Simulation summary

1. Cs$_{3}$La(N$_{3}$)$_{6}$ (P-1): r2SCAN meta-GGA stiffness matrix element C$_{44}$ 8.4 GPa, stiffness matrix element C$_{55}$ 11.8 GPa, stiffness matrix element C$_{66}$ 7.0 GPa, stiffness matrix element C$_{14}$ -1.7 GPa, stiffness matrix element C$_{15}$ -4.3 GPa, stiffness matrix element C$_{16}$ 0.2 GPa
2. YPd$_{4}$Sn$_{3}$ (Pm): r2SCAN meta-GGA stiffness matrix element C$_{44}$ 36.8 GPa, stiffness matrix element C$_{55}$ 32.8 GPa, stiffness matrix element C$_{66}$ 40.8 GPa, stiffness matrix element C$_{15}$ -2.8 GPa, stiffness matrix element C$_{25}$ 8.3 GPa, stiffness matrix element C$_{35}$ 2.1 GPa
3. In3Ga3Sn (R-3): r2SCAN meta-GGA (remark: elastically unstable) stiffness matrix element C$_{11}$ 64.0 GPa, stiffness matrix element C$_{12}$ 49.2 GPa, stiffness matrix element C$_{13}$ 32.9 GPa, stiffness matrix element C$_{33}$ 63.9 GPa, stiffness matrix element C$_{44}$ 3.7 GPa, stiffness matrix element C$_{14}$ -7.6 GPa
4. Y3AgO6 (P-1): r2SCAN meta-GGA stiffness matrix element C$_{24}$ -7.6 GPa, stiffness matrix element C$_{25}$ -10.4 GPa, stiffness matrix element C$_{26}$ 12.6 GPa, stiffness matrix element C$_{34}$ -6.0 GPa, stiffness matrix element C$_{35}$ -25.5 GPa, stiffness matrix element C$_{36}$ -3.9 GPa